DFT results

r2SCAN+D3(BJ) run on In3Se2S in Cm finished: mean electron effective mass = 0.14 m_e
DFT (PBEsol) run on Cd2Mg5Zn3Te10 in Pm finished: mean electron effective mass = 0.12 m_e
DFT (PBEsol) run on monoclinic In2Al5AsSbP5 in Cm finished: mean electron effective mass = 0.34 m_e
PBE+D3(BJ) run on SnPtS2SeTe in Pm, sheet, 1 layer (remark: doubtful: the gap is so narrow that the bands may be inverted) finished: mean electron effective mass = 0.44 m_e
DFT (PBE) run on rhombohedral sodium tantalum niobium oxide (Na2TaNbO6) in R3 finished: mean electron effective mass = 0.72 m_e
DFT (PBEsol) run on tetragonal YGe2TaO8 in I-4 (remark: doubtful) finished: mean electron effective mass = 1.22 m_e
DFT (PBE) run on triclinic Cd6Hg2MgZnSe10 in P1 finished: mean electron effective mass = 0.05 m_e
DFT (PBEsol) run on tetragonal Al2AsPO8 in I-4 finished: mean electron effective mass = 0.69 m_e
DFT (LDA) run on rhombohedral BiSbTe3 in R3m, isolated sheet, layer count 3 finished: mean electron effective mass = 0.08 m_e
DFT (PBE) run on rhombohedral lanthanum yttrium aluminum oxide (LaYAl2O6) in R32 finished: mean electron effective mass = 1.33 m_e
RPBE run on cubic strontium tin titanium oxide (Sr2SnTiO6) in Fm-3m (remark: doubtful) finished: mean electron effective mass = 0.83 m_e
optB88-vdW run on Ga2TeSe in R3m, sheet, 1 layer finished: mean electron effective mass = 0.15 m_e
rSCAN run on Ga5P2As3 in Imm2 finished: mean electron effective mass = 0.08 m_e
DFT (PBE) run on tetragonal Ba6SiGeO10 in I-42m finished: mean electron effective mass = 0.47 m_e
SCAN run on CsRbCaZnBr6 in F-43m finished: mean electron effective mass = 0.35 m_e
DFT (PBEsol) run on rhombohedral scandium gallium aluminum oxide (ScGa2AlO6) in R3 finished: mean electron effective mass = 0.36 m_e